Simulation summary

formula  symmetry  functional  result
Tl2CdSnTe4  I-42m  HSEsol  computed least direct gap 0.81 eV; computed band gap with spin-orbit coupling 0.58 eV; density 7.50 g/cm³; energy above competing phases -18 meV/atom
Ba2Sb  I4/mmm  r2SCAN+rVV10  volume 42.6 Å³/atom
Au2NaP  P4/nmm  HSEsol  volume 20.9 Å³/atom
BrCuSe2  P21/c  DFT-HSE06  computed band gap 1.63 eV